According to r²SCAN, chalcopyrite magnesium silicon nitride (I-42d) has a net spin moment of 0.00 μB/atom.
According to r²SCAN, Ruddlesden-Popper Cr2Sr3O7 has a net spin moment of 0.00 μB/atom.
According to r²SCAN, Sr4LiB3N6 (Im-3m) has a net spin moment of 0.00 μB/atom.
At the r²SCAN level, Zr2AuBe2 intermetallic (P4/mbm) shows a net spin moment of 0.00 μB/atom.
According to r2SCAN+rVV10, barium trisulfide (BaS3) (P-42_1m) has a net spin moment of 0.00 μB/atom.
According to r²SCAN, Ca3Rh4Ge13 (calcium rhodium germanide) (Pm-3n) has a net spin moment of 0.00 μB/atom.
At the r²SCAN level, SrCo2Al9 (P6/mmm) shows a net spin moment of 0.00 μB/atom.
At the r²SCAN level, TaNi4Ir (F-43m) shows a net spin moment of 0.27 μB/atom.
At the r²SCAN level, FeAu intermetallic (P4/mmm) shows a net spin moment of 1.56 μB/atom.
At the r²SCAN level, CuGaMo2O8 (copper gallium molybdenum oxide) (C2/c) shows a net spin moment of 0.00 μB/atom.
At the r²SCAN level, Ti4O3N (Pm-3m) shows a net spin moment of 0.03 μB/atom.
At the r²SCAN level, Tm2In3 intermetallic (P4/m) (remark: 4f moments left out) shows a net spin moment of 0.00 μB/atom.